First-principles data

- In_4 cluster on β-Si3N4(10-10) with 4.5 NH2 and 4.5 NH groups per nm², no chemical reaction with the support: rev-vdW-DF2 (remark: the same calculation in r2SCAN+rVV10 missed its lab check; may include a change of the surface itself) energy of the heaped or upright form less the flat-lying form 0.47 eV